Computed values

the BaCa4Zn(110) surface [#123] (d_slab = 10.8 Å) was studied in GGA-PBEsol, where its calculated E_g equals 0.0 eV.
Ca substituting for In in chalcopyrite CuInS2 [I-42d] (1 in 8) was studied in GGA-PBEsol, where its calculated energy gap between occupied and unoccupied states equals 0.000 eV and its calculated widest DOS gap near the Fermi level E_F equals 0.201 eV. As measured, undoped CuInS2 (chalcopyrite, I-42d) has a band gap of 1.55 eV (direct).
A neutral Au-on-Ag antisite in Au3Ag2In [Pmmn] (24-atom cell, from the pure elements) was studied in rMS-RPBEl (remark: doubtful: it includes the strain energy of another functional's geometry), where its E_form equals -0.1 eV.
Within r2SCAN+D3(BJ), HfZrTiSnS8 [#10] is found to have a V/N of 22 Å^3/atom.
Within HSE, the CdGaAsS(11-20) surface [#160] (d_slab = 16.2 Å) is found to have a calculated direct band gap of 1.868 eV.
the YNi2Ge(10-10) surface [#194] (d_slab = 10.5 Å) was studied in SOGGA (remark: doubtful: it includes the strain energy of another functional's geometry), where its γ_surf equals 2.1 J/m².
the ordered Sr0.5Ca1.5Zn(110) surface [#99] (d_slab = 10.5 Å) was studied in BLYP, where its workfunction equals 1.3 eV.
Within r2SCAN+D3(BJ), the Zr4AuIn3(110) surface [#123] (d_slab = 6.6 Å) (remark: doubtful) is found to have a density of states within about 0.2 eV of the Fermi energy of 0.906 states/eV per atom.
Within LDA, a (001) surface slab of ZrIr2Si (thickness ≈ 10 Å, indices referred to the ordered cell, Ru substituted for the outermost Ir) is found to have a density of states within about 0.2 eV of the Fermi energy of 0.800 states/eV per atom.
the IrPdSi2(110) surface [#26] (d_slab = 9.0 Å) was studied in r2SCAN+SOC, where its workfunction equals 4.6 eV.
As substituting for Se (site 4 of 8) in Cu4Ga3AlSe8 [P1] (1 in 16) was studied in r²SCAN, where its calculated widest DOS gap near the Fermi level E_F equals 0.729 eV and its calculated energy gap between occupied and unoccupied states equals 0.000 eV.
Within GGA-PBEsol, neutral interstitial Ag (Ag_i) in LiCa2AgCl6 [#146] (vs. pure elements, 30 atoms/cell) is found to have an E_form of 2.7 eV.
Within vdW-DF2, W2Ru3Ni [P1] is found to have a density of states within about 0.4 eV of the Fermi energy of 1.084 states/eV per atom.
Within r2SCAN+D3(BJ)-ATM+SOC, Zn on the Ag site (Zn_Ag) (site 1 of 2) in BeAg2SiTe4 [#82] (site fraction 1/16) (remark: doubtful: it includes the strain energy of another functional's geometry) is found to have a ΔE_sub of 0.6 eV.
Within HSE06+SOC, As substituting for S (site 5 of 6) in Cd2ZnS3 [Cm] (1 in 18) is found to have a calculated widest DOS gap near the Fermi level E_F of 1.219 eV, a total spin moment m_s of the cell of 0.964 Bohr magnetons, a max. atomic spin moment m_s of 0.279 Bohr magnetons and a maximum absolute local orbital moment of 0.008 Bohr magnetons.
PdCu4 [#87] was studied in GGA-PBEsol, where its formation energy per atom equals -0.1 eV atom⁻¹.
Within HSE, the Ti3Te(111) surface [#221] (d_slab = 14.1 Å) (remark: doubtful: it includes the strain energy of another functional's geometry) is found to have a γ_surf of 1.4 J/m².
Cu on the Zn site (Cu_Zn) (site 1 of 2) in ordered Hg0.25Zn0.75S [#31] (site fraction 1/12) was studied in r²SCAN, where its total spin moment m_s of the cell equals 0.948 Bohr magnetons and its max. atomic spin moment m_s equals 0.364 Bohr magnetons.
the Ag7Cu2(100) surface [#12] (d_slab = 4.3 Å) was studied in HSE (remark: doubtful), where its density of states within about 0.2 eV of the Fermi energy equals 0.298 states/eV per atom.
Within HSE, CdSe [#225] is found to have a calculated widest DOS gap near the Fermi level E_F of 0.348 eV and a calculated energy gap between occupied and unoccupied states of 0.348 eV. When CdSe (P63mc) is measured, the band gap is 1.74 eV (300 K).
Within HISS, a (0001) surface slab of MnPt2Ni9 (~12 Å thick ({111} of the parent cubic lattice), outermost Ni replaced by Co) is found to have a calculated E_g of 0.0 eV.
CaCu2As2 [P4/nmm] was studied in LDA (remark: doubtful: it includes the strain energy of another functional's geometry), where its formation energy per atom equals -0.5 eV atom⁻¹.
Within GGA-PBEsol, NdRh2B2C [I4/mmm] is found to have a V/N of 12 Å^3/atom.
Within HSE, Hf2MoO6 [C2/m] is found to have a max. atomic spin moment m_s of 1.788 Bohr magnetons.